| Formula | Symmetry | Case | Method | Remark | Lowest optical phonon at the zone centre (negative if imaginary) [cm⁻¹] |
|---|---|---|---|---|---|
| AgAuZnSiTe4 | I-4 | - | PBEsol | - | 27.81 |
| Ge2Bi2Te5 | Cm | - | MACE-MPA-0 (machine-learned potential) | - | -84.74 |
| Sn8Si7C | R3m | - | MACE-MPA-0 (machine-learned potential) | - | 23.15 |
| Co5Ir2 | C2/m | - | PET-OMat-S (machine-learned potential) | - | 107.7 |
| Ir8Li3ZnGe4 | I4/mmm | - | PBEsol | - | 76.81 |
| Y3LuTe2SeS | Pm | - | MACE-MPA-0 (machine-learned potential) | - | 52.10 |
| PdAg3Au3In5 | P3m1 | - | PET-OMat-S (machine-learned potential) | - | -28.11 |
| USn | R-3m | - | r2SCAN | doubtful | 53.89 |
| Cd4Hg6TeS3Se6 | Pm | - | Stillinger-Weber (force field) | - | 30.26 |
| PbMg7S6Se2 | P3m1 | - | PET-MAD-S 1.6 (machine-learned potential) | - | -27.93 |
| MoCoGe | Pnma | - | PET-OMat-S (machine-learned potential) | - | 111.5 |
| Ti3AlN2 MAX phase | - | - | HSEsol | - | 77.79 |
| Hf3Zr2NbN6 | P3m1 | - | PBEsol | - | 63.92 |
| MnFeCo3Ni3 | P4mm | - | PET-OMat-S (machine-learned potential) | - | 148.0 |
| BaGa2B2S7 | R32 | - | PBEsol | - | -151.0 |
| Ni5Mn3 | I4/mmm | - | MEAM (force field) | doubtful: it relaxed to a cell whose proportions differ from the given one's by over 8% | -82.12 |
| CsNaCd2P2 | P4mm | - | PBEsol | - | 57.57 |
| CuFeCl3I | P1 | - | SevenNet-l3i5 (machine-learned potential) | not the ground state | 33.78 |
| C18H10Te4 | P-1 | under an applied pressure of 4.5 GPa | rVV10 | - | 45.80 |
| NbNi2Al | P4/mmm | - | PET-OMat-S (machine-learned potential) | - | 156.1 |
| V6MoFe | Pm-3 | - | MACE-MPA-0 (machine-learned potential) | - | 124.3 |
| Ta3Co2Mo4 | P-3m1 | - | MACE-MPA-0 (machine-learned potential) | - | 68.82 |
| CdHgZnTe3 | P3m1 | - | Stillinger-Weber (force field) | - | 38.71 |
| V4WC4P | R-3m | - | HSE06 | - | 75.58 |